HSE06 ΔSCF on r2SCAN+rVV10 geometries run on hydrogen-passivated Si(100)-2×1 surface with a single H on every dimer atom, O atom (in C3H6O2; bonded to C, and to Si of the surface) of reacted EtCOOH (inserted into a surface Si-Si bond), coverage 0.85 per nm² (remark: not checked against measurements; other products may be lower) finished: core-level O 1s binding-energy shift (relative to O bonded to C in gaseous EtCOOH) = -1.76 eV
transition-state theory on r2SCAN+rVV10 run on amorphous Si3N4 with 4.3 NH2 and 4.3 NH per nm², reaction N-H* + Mo(NtBu)2(NMe2)2 → N-Mo(NtBu)2(NMe2)* + HNMe2 (Mo(NtBu)2(NMe2)2 = bis(tert-butylimido)bis(dimethylamido)molybdenum) at a full inhibitor layer of acetic acid (bound by AcOH + NH2* → C2H3O2* + NH3; 4.3 per nm²), 1.16 nm² cell, gas at 10 Pa (remark: not checked against measurements; an unconfirmed saddle; crowded by its periodic images; its edge-sharing tetrahedra may be unusually reactive; one patch of a glass that a learned potential made; the slab has a lower form; with estimated vibrations) finished: log₁₀ of the net reaction rate per surface site (s⁻¹) at 150 °C, side reactions ignored = -19.9, log₁₀ of the net reaction rate per surface site (s⁻¹) at 250 °C, side reactions ignored = -17.1, log₁₀ of the net reaction rate per surface site (s⁻¹) at 350 °C, side reactions ignored = -15.2
ωB97M-V//ωB97X-D3(BJ) run on dissociative electron attachment to gas-phase VO2Cl yielding Cl⁻ and VO2 (remark: not checked against measurements; unsure, as CCSD(T) disagrees) finished: thermochemical threshold at 0 K = 0.53 eV
ωB97X-D3(BJ) run on IrH(CO)3···BH2CH2CHCH2 product complex formed by gas-phase ligand exchange between Ir(CH2CHCH2)(CO)3 and BH3, singlet finished: r(Ir–C) of the scissile bond = 2.18 Å, bond order (Mayer) of the Ir–C bond broken on going from reactants to products = 1.13, r(B–H) of the scissile bond = 3.53 Å, bond order (Mayer) of the B–H bond broken on going from reactants to products = 0.00, iridium–hydrogen distance for the bond that the reaction forms = 1.62 Å, Ir–H Mayer BO (bond made in the reaction) = 0.81